{"formula": "Ag₂HgSiSe₃Te", "sg": "Cm, no. 8", "case": "Br at the Se position (site 2 of 2), 1 in 12", "xc": "DFT-PBEsol", "computed gap between filled and empty levels [eV]": 0.000}
{"formula": "In₇NP₃As₃", "sg": "Imm2, no. 44", "case": "neutral interstitial P, 28-atom cell", "xc": "BLYP", "computed gap between filled and empty levels [eV]": 0.000}